* delafossite ScCuO2 in R-3m, +1.5% biaxial strain in the (11-20) plane: PBEsol energy relative to the unstrained structure 5.583 meV per atom, average in-plane stress (tensile positive) 4.893 GPa
* TaBiCa₂O₆ in C2/m, monoclinic: r2SCAN average electron effective mass 0.50 m_0
* Cd3Be2Se5 in Imm2: SG4 bulk modulus 57 GPa
* B₂SbAs in Cm, monoclinic, +2% [100] uniaxial strain: HSE06 average electron effective mass 0.29 m_0
* Ba2LaTaO6 in P21/c: r2SCAN cell volume per atom 16.2 Å^3/atom
* MgIn₂Se₄ (magnesium indium selenide) in I4̄, tetragonal: r2SCAN cell volume per atom 28.8 Å^3/atom
* Ir4Ni3Ag in P-4m2: r²SCAN-L electronic DOS in a window of about ±0.2 eV centered on the Fermi energy 1.158 states/eV per atom
* Ta₁₅Ti in Pm3̄m, cubic: r2SCAN theoretical Eg 0.00 eV
* Bi₂CaO₆ in P3̄1m, trigonal, +1% (101̄0) biaxial strain: HSE06 cell volume per atom 14.9 Å^3/atom
* C₂H₆Br₅SeTa in Cmc2₁, orthorhombic, under 2 GPa: RS-DDH theoretical Eg 3.37 eV
* Zr2HgGa in P4/mmm: TM cell volume per atom 19.5 Å^3/atom
* CO2 in P42/mnm, started as P42/mnm: r2SCAN theoretical Eg 7.28 eV
* ZnMgLi₂N₂ in R3m, rhombohedral: PBEsol formation energy per atom -0.52 eV/atom
* HfSiGe2O8 in C2/m: r2SCAN bulk modulus 256 GPa
* Rh₃Sr₄P in Pmm2, orthorhombic: r2SCAN bulk modulus 47 GPa
* full-Heusler GaMnCo₂: PBEsol electronic DOS in a window of about ±0.2 eV centered on the Fermi energy 0.564 states/eV per atom, mean Fermi speed 1.894 10⁵ m/s, near-EF spin polarization 74.53 %, shear modulus (VRH average) 94.45 GPa, VRH Young's modulus 248.2 GPa, C11 279.1 GPa